With RPBE-D3(0) on r2SCAN+rVV10 geometries, we obtain for one CH4 molecule on free-standing pristine graphene (remark: r2SCAN+rVV10 missed its lab check on the few such cases measured) an adsorption energy (in its physisorption well, negative if bound) of -0.141 eV.
Calculations on the reaction O-[C6H11]* + HfCp(NMe2)3 → O-Hf(C5H5)(NMe2)2* + [C6H11]NMe2 (HfCp(NMe2)3 = (cyclopentadienyl)tris(dimethylamido)hafnium) at a full inhibitor layer of 3-hexyne (bound by hexyne + H* → C6H11*; 2.5 per nm²), less one molecule per cell, on OH-terminated amorphous HfO2 (6.7 OH nm⁻²) (surface cell area 1.19 nm²) with HSE06-D3(BJ)//r2SCAN+rVV10 (remark: not checked against measurements; an unconfirmed saddle; one patch of a glass that a learned potential made) yield a transition-state energy (relative to the separated reactants) of 0.65 eV and an activation barrier (from the adsorbed state) of 1.88 eV.
Calculations on the reaction BuNH2 → C4H10N* + H* (by C-H scission; BuNH2 = butylamine) on bare Mo(110) (1.12 nm² cell) with r2SCAN+rVV10 yield a C-H distance at the transition state (a bond that the reaction breaks) of 1.52 Å, a lower bound on the transition state's imaginary frequency of 1018 cm-1 and a zero-point correction to the transition-state energy (relative to the separated reactants) of -0.16 eV.
With ωB97M-V//ωB97X-D3(BJ), we obtain for the gas-phase dissociative electron attachment e⁻ + RuCpMe(CO) → RuCp(CO) + CH3⁻ (remark: not checked against measurements) a thermochemical threshold energy at 0 K of 2.44 eV.
Calculations on an O atom (neighbours Zn at 1.89 Å (which has 4 O), Ga at 1.97 Å (4 O), In at 2.37 Å (6 O), In at 2.37 Å (6 O); 1.89 Å from the defect) at an O vacancy (charge 0; the missing O was bonded to 1 In and 2 Ga; nearest metals Ga at 1.6 Å, Ga at 1.8 Å, In at 2.3 Å, Zn at 2.9 Å and Zn at 3.0 Å) in a-InGaZnO4 with HSE06 ΔSCF on r2SCAN geometries (remark: not checked against measurements; a learned potential made the glass) yield a core-level O 1s binding-energy shift (relative to its element's mean in the defect-free film) of -0.26 eV.
With binary-encounter-Bethe (BEB) theory on Hartree-Fock orbitals with an ωB97M-V threshold, we obtain for gaseous La(CF3)2 (name: bis(trifluoromethyl)lanthanum) (remark: not checked against measurements; Hartree-Fock's electronic state may differ from DFT's) a total electron-impact ionization cross section at 8 eV of 0.732 Å², a total electron-impact ionization cross section at 10 eV of 1.34 Å², a total electron-impact ionization cross section at 12 eV of 1.80 Å², a total electron-impact ionization cross section at 15 eV of 2.61 Å², a total electron-impact ionization cross section at 20 eV of 3.97 Å² and a total electron-impact ionization cross section at 30 eV of 7.36 Å².
Calculations on tetrakis(dimethylamido)hafnium adsorbed on a full inhibitor layer of butylphosphonic acid (bound by BuPO3H2 + OH* → PC4H10O3* + H2O; 3.4 per nm²) on amorphous SiO2 with 4.1 OH per nm² (1.45 nm² cell) with transition-state theory on HSE06-D3(BJ)//r2SCAN+rVV10 (remark: not checked against measurements; one patch of a glass that a learned potential made; the slab has a lower form; with estimated vibrations) yield a log10 of the rate constant of molecular desorption in s⁻¹ (150 °C) of 11.9.
Calculations on a 5-atom Mo cluster adsorbed on Si(111) whose top Si atoms each carry one CH3 (most stable structure that is 3D or stands on the surface) with r2SCAN+rVV10 yield a shortest Mo-Mo distance within the cluster of 2.25 Å, a shortest distance to a surface H atom of 2.10 Å, a net Bader charge on the cluster of 0.21 e, a net Hirshfeld spin moment on the cluster of 0.0 μB and an adhesion energy against the free cluster frozen in this shape (positive if bound) of 1.34 eV.
With rev-vdW-DF2, we obtain for Si2H6* → SiH3SiH2* + H* on Si-terminated CoSi2(111) with 16.1 Si/nm² preadsorbed (supercell area of 1.12 nm²) (remark: not checked against measurements) a reaction energy (each species adsorbed separately) of -0.93 eV.
Calculations on TiCl4 adsorbed on hydroxylated bixbyite In2O3(111), with 3.4 bridging OH per nm² (coverage 0.56 per nm², intact) with r2SCAN+rVV10 (remark: a bond of the surface opens) yield a net Bader charge on the adsorbate of -0.45 e and a vacuum level shift on adsorption of 0.93 eV.
With DFT (PBEsol), we obtain for Ca-substituted polar orthorhombic HfO2 with Ca on 3.12% of cation sites and 1.56% of the O sites vacant to compensate it ((111) film with εxx = εyy = -2% in the film plane, one quasirandom Hf31CaO63 supercell, monodomain, index 1 for the long axis, index 3 for the polarization direction relative to fluorite) (remark: not checked against measurements) a piezoelectric constant d33,f of a clamped film (along its normal) of -3.10 pm/V.
With PBE0-D3(BJ)//ωB97X-D3(BJ), we obtain for the gas-phase dissociative ionization e⁻ + SiMeBr → SiBr + CH3⁺ + 2 e⁻ (remark: not checked against measurements) a thermochemical threshold energy at 0 K of 12.99 eV.
Calculations on the etch step *ReF5 + *F → ReF6(g) (the Re is an adatom, and takes F from the terrace) on Re(0001) with 1.0×10¹⁴ cm⁻² F adsorbed on the terrace (1.05 nm² supercell) with r2SCAN+rVV10 (remark: not checked against measurements) yield a reaction energy (to the adsorbed products, before desorption) of 1.11 eV.
Calculations on an isolated neutral Ir–Ir atom pair (most stable electronic state found within the spin-unrestricted approach) with scalar-relativistic CCSD(T) (remark: unlike r2SCAN's) yield a net number of unpaired spins (1.8 Å apart) of 0.00.
With r2SCAN-D4/SMD//B3LYP-D4, we obtain for the aqueous cleavage of the Y-O bond of Y(OH)2(H2O)-OSi(OH)3 (a cluster model of a silicate of Y) by H3PO4 (3 further explicit waters, etchant at 1 mol/L, a path on which the metal first binds the new group) (remark: this method missed its lab check; rough, as its top isn't a saddle; the metal has fewer neighbors than in many solids, so may react far more easily than its film; the metal may hold too few waters; ωB97M-V's barriers on metals are below measured ones; forms with a further bridge, which can be much lower, were left out) a Gibbs energy barrier at 25 °C (largest rise from the reactants or any minimum reached first, even off the path) of 44.7 kJ/mol and a log10 of the Eyring rate per bond in s⁻¹ (25 °C, 1 mol/L of etchant) of 5.0.
With r2SCAN-D4//PBE0-D3(BJ), we obtain for the gas-phase reaction RuO3 → RuO + O2 (remark: not checked against measurements; spin-orbit coupling is treated only roughly) a reaction enthalpy at 298 K of 464.8 kJ/mol.
Calculations on the recoil ejection of Cl from the surface of initially bare W(110), then modified (added Cl: 3.5 per nm²) (kick along the outward normal to the Cl atom, which has 3 Cl-W bonds to the surface and is outermost, 0.85 nm² cell at 0 K) with r2SCAN molecular dynamics (remark: this method missed its lab check on differences between elements' cohesive energies) yield a threshold recoil energy of 4.36 eV and a ratio of the threshold recoil energy to the frozen-atom removal energy of 1.02.
Calculations on atomic H on the Si-terminated tetragonal MoSi2(112) surface (H coverage 1.2 atoms/nm², lowest-energy site) with BEEF-vdW on rescaled rev-vdW-DF2 geometries (remark: the same calculation in rev-vdW-DF2 missed its lab check on pure metals) yield an adsorption energy (H taken from gaseous ½ H2, negative if exothermic) of -0.50 eV.
Calculations on the aqueous cleavage of the Hf-O bond of Hf(OH)3-OSi(OH)3 (a cluster model of a silicate of Hf) by acid hydrolysis with H3O⁺ (reactants plus 3 explicit H2O, etchant conc. 1 M, hydrolysis route) with ωB97M-V/C-PCM//B3LYP-D4 (remark: this method missed its lab check; includes the metal's uptake of water; the metal may hold too few waters; forms with a further bridge, which can be much lower, were left out) yield a Gibbs energy of the reactant complex relative to the separated reactants (25 °C) of -84.5 kJ/mol, a Gibbs energy of the transition state relative to the separated reactants (Hf-O breaks, 25 °C) of 1.9 kJ/mol and a Gibbs energy of the product complex relative to the separated reactants (25 °C) of -61.9 kJ/mol.
Calculations on an O atom (bonded to 1 In and 2 Ga; 3.43 Å from the defect) at interstitial H (charge -1; as a hydroxyl; nearest metals Ga at 2.4 Å, Ga at 2.4 Å, In at 2.5 Å, In at 2.6 Å and Ga at 3.0 Å) in amorphous ternary oxide containing indium and gallium in a mole ratio of 1 to 5 with DFT (r2SCAN) (remark: such values missed their lab check; a learned potential made the glass; metals trap two of the electrons, and in HSE06 such forms are almost never as stable as charge +1) yield a quadrupole coupling C_Q of ¹⁷O of 4.42 MHz and a field-gradient asymmetry η of 0.47.
Calculations on an O atom (neighbours Zn at 1.96 Å (which has 3 O), Zn at 2.02 Å (4 O), In at 2.19 Å (6 O), Ga at 2.23 Å (6 O), In at 2.37 Å (4 O); 3.15 Å from the defect) at an O vacancy holding one H (charge 0; as H on metal; the missing O was bonded to 2 Ga and 1 Zn; nearest metals In at 1.9 Å, Zn at 2.2 Å, Ga at 2.7 Å, In at 3.0 Å and Ga at 3.1 Å) in amorphous In-Ga-Zn oxide (In:Ga:Zn = 1:1:2) with HSE06 on r2SCAN geometries (remark: a learned potential made the glass; it may ionize in a larger cell; this form is never the stable one in HSE06) yield a net s spin on the atom (in its PAW sphere) of 0.012 electrons and a net p spin on the atom (in its PAW sphere) of 0.091 electrons.
With RPBE ΔSCF on r2SCAN+rVV10 geometries, we obtain for a surface Al atom (bonded to 6 Ru and 3 Al, and to Zn of the adsorbate; 0.1 Å below the adsorbate-free surface's top heavy atom; one of 2 alike) beside intact adsorbed ZnEt2 on clean RuAl(110) (coverage = 1.00/nm2) (remark: its lab check passed, but had no case like this; its calibration, in a metal, may not carry over; at best metastable, as a reacted form is lower) a core-level Al 2p3/2 binding energy (from the Fermi level, calibrated to one measured line) of 71.68 eV.
With RPBE//rev-vdW-DF2, we obtain for Mo(NH2)(HF)F2_ads → Mo(NH2)F2_ads + HF_ads on Mo2N(001) (β phase, Mo/N surface termination) (remark: this method puts whole depositions too far uphill) a reaction energy (each species adsorbed separately) of -0.14 eV.
Calculations on migration of the Ru interstitial in hexagonal TiB2 in No. 191 with HSE06 on r2SCAN geometries (remark: not checked against measurements; a hybrid on so coarse a k-mesh is unreliable in a metal) yield a migration barrier (within the (001) plane) of 0.36 eV.
Calculations on an ordered monolayer of the phosphonic acid C11H25O3P (R-PO(OH)2 → RPO3H* + H*, R = undecyl, H* on a surface anion) on unmodified ZrO2(-111) in the monoclinic phase with BEEF-vdW on rev-vdW-DF2 geometries (remark: this kind of calculation missed its lab check; at one density or more, a proton has passed between the heads, so the equation gives their average form; at one density or more, protons moved, so the layer isn't quite the equation's product) yield a packing density with the lowest energy per molecule (out of 2.25 and 4.51) of 2.25 molecules/nm².
Calculations on gaseous ZrH(NHMe)3⁺ (doublet, cation of: hydridotris(methylamido)zirconium) with ωB97X-D3(BJ) yield a largest N-Zr-N angle of 117 degrees.
Calculations on cobalt-doped HfO2, monoclinic P21/c polymorph, 9.38% cation-site substitution, 4.69% of O sites vacant as compensation (zero pressure, one Hf29Co3O61 SQS) with DFT (PBEsol) yield a mean static permittivity (at fixed strain) of 17.4, a lowest principal static permittivity (at fixed strain) of 15.3, a middle principal static permittivity (at fixed strain) of 18.2 and a highest principal static permittivity (at fixed strain) of 18.9.
Calculations on a native P interstitial in zinc-blende GaP (most stable geometry for each charge state) with DFT (r2SCAN) (remark: not checked against measurements) yield a relaxation volume (charge -1, Fermi level at the valence band top) of 22.8 Å³, a relaxation volume (charge -1, Fermi level at the conduction band bottom) of 25.8 Å³, a slope of the formation energy with tensile biaxial strain in the (001) plane (charge -1, Fermi level at the valence band top, minimum over orientations) of -225 meV/%, a slope of the formation energy with tensile biaxial strain in the (001) plane (charge -1, Fermi level at the valence band top, maximum over orientations) of -38 meV/%, a slope of the formation energy with tensile strain under uniaxial stress along [110] (charge -1, Fermi level at the valence band top, minimum over orientations) of -110 meV/% and a slope of the formation energy with tensile strain under uniaxial stress along [110] (charge -1, Fermi level at the valence band top, maximum over orientations) of -18 meV/%.
With PW6B95-D3(BJ)//ωB97X-D3(BJ), we obtain for the product complex of the gas-phase abstraction IrF6 + SiH3 → IrF5 + SiH3F (triplet) (remark: not checked against measurements; strong spin-orbit coupling is left out) an enthalpy at 298 K relative to the separated reactants of -404.3 kJ/mol.
With CCSD(T)//ωB97X-D3(BJ), we obtain for the gas-phase dissociative ionization e⁻ + SeMe2 → SeMe⁺ + CH3 + 2 e⁻ (remark: not checked against measurements) a thermochemical threshold energy at 0 K of 11.48 eV.
Calculations on tailed-C7 adsorbed on Ru(10-15) (tailed-C7: a ring of six bare carbon atoms with a seventh on it) with RPBE//rev-vdW-DF2 (remark: the same calculation in rev-vdW-DF2 missed its lab check) yield a formation energy (against CH4(g) and H2(g)) of 12.81 eV.
With DFT (r2SCAN), we obtain for substitutional vanadium in cubic Rh in No. 225 a relaxation volume (216-site supercell) of -1.0 Å³, a distance from the defect atom to the nearest Rh atom of 2.65 Å and a Bader charge of the V defect atom of 1.30 e.